DFT results

r2SCAN with semicore states gives a Zn atom (bonded to 4 O at 1.93 to 2.11 Å) (the higher in coupling of 2 such) in amorphous gallium zinc oxide with an atomic Ga:Zn ratio of 1:5 (defect-free, quenched sample 1) (remark: such values missed their lab check; a learned potential made the glass) a ⁶⁷Zn quadrupole coupling constant (C_Q) of 30.8 MHz.
HSE06 on r2SCAN geometries gives a Zn atom (bonded to 4 O; 3.92 Å from the defect) at an O vacancy (charge 0; the missing O was bonded to 2 In and 1 Ga; nearest metals Ga at 1.1 Å, In at 2.0 Å, In at 3.0 Å, Zn at 3.2 Å and In at 3.6 Å) in amorphous InGaZnO4 (cooled at 270 K/ps) (remark: such values missed their lab check; a learned potential made the glass; includes a lasting rearrangement of the glass) a ⁶⁷Zn quadrupole coupling constant (C_Q) of -13.4 MHz.
r2SCAN with semicore states gives a Zn atom (bonded to 4 O at 1.92 to 2.04 Å) in amorphous 1:1:2 indium-gallium-zinc oxide (defect-free, quenched sample 1) (remark: such values missed their lab check; a learned potential made the glass) a ⁶⁷Zn quadrupole coupling constant (C_Q) of -14.9 MHz.
r2SCAN with semicore states predicts that a Zn atom (bonded to 5 O at 1.91 to 2.40 Å) in amorphous indium zinc oxide with an atomic In:Zn ratio of 1:3 (defect-free, quenched sample 4) (remark: such values missed their lab check; a learned potential made the glass) has a ⁶⁷Zn quadrupole coupling constant (C_Q) of -24.6 MHz.